First-principles data

BiInSc4N2 in P-6m2, #187 by MVS -> DOS near EF (about ±0.4 eV) 0.446 states/eV per atom
δ′-niobium nitride by r²SCAN -> DOS near EF (about ±0.4 eV) 0.192 states/eV per atom
MoZrPdSe6 in Cm, #8, neutral Pd interstitial, 27-atom cell by r²SCAN -> DOS near EF (about ±0.4 eV) 0.320 states/eV per atom
MgV2O4 in I41/amd, W substituting for V, 1 in 8 by DFT-LDA -> DOS near EF (about ±0.4 eV) 0.599 states/eV per atom, spin polarization P close to the Fermi level 1.86 %, total spin magnetic moment of the cell 2.425 Bohr magnetons, largest on-site spin moment 1.742 Bohr magnetons
W in Pm-3n, Ag substituting for W (14-fold site), 3.12% Ag by LAK -> DOS near EF (about ±0.4 eV) 0.391 states/eV per atom
BaSb3 in C2/m, #12 by DFT-LDA -> DOS near EF (about ±0.4 eV) 0.217 states/eV per atom
Al9Ni2 in P21/c, #14, neutral Al monovacancy (site 5 of 5), 44-atom cell by SG4 -> DOS near EF (about ±0.4 eV) 0.319 states/eV per atom
GaCo4 in I4/m, #87 by DFT-LDA -> DOS near EF (about ±0.4 eV) 1.379 states/eV per atom, spin polarization P close to the Fermi level -42.30 %, largest on-site spin moment 1.220 Bohr magnetons
MoTaHf2Si2 in Pmc21, #26 by vdW-DF-cx -> DOS near EF (about ±0.4 eV) 0.304 states/eV per atom
Pt3CaP in Pm, #6, neutral Ca monovacancy, 30-atom cell by HSE12s -> DOS near EF (about ±0.4 eV) 0.343 states/eV per atom
Hf4BN3 in Pm-3m, neutral N vacancy, 32-atom cell by HSE -> DOS near EF (about ±0.4 eV) 0.223 states/eV per atom
SrIrRh2Ga4 in R-3m, neutral Ir vacancy, 32-atom cell by r²SCAN+D3(BJ)+SOC -> DOS near EF (about ±0.4 eV) 0.370 states/eV per atom
ZrHfCN in P4mm, #99, neutral Hf monovacancy (next to 4 C and 2 N), 48-atom cell by r²SCAN+SOC -> DOS near EF (about ±0.4 eV) 0.216 states/eV per atom
CoLa6Te2 in P31m, #157, Sr-for-La substitution (13-fold site), 1 in 18 by HISS -> DOS near EF (about ±0.4 eV) 0.804 states/eV per atom
Sr2CuO3 (distrontium cuprate) in Immm, #71, Ag-for-Sr substitution, 1 in 10 by GGA-PBEsol -> DOS near EF (about ±0.4 eV) 0.106 states/eV per atom
HfAs in R3m, #160 by HSE -> DOS near EF (about ±0.4 eV) 0.199 states/eV per atom